Simulation summary

optB86b-vdW run on ZrWTe8 in P422, +3.6% biaxial strain in the (001) plane (remark: doubtful) finished: density of states within about 0.2 eV of the Fermi level = 0.354 states/eV per atom
DFT (PBE) run on Ta3As5 in Pmmm, at 12 GPa finished: density of states within about 0.2 eV of the Fermi level = 0.522 states/eV per atom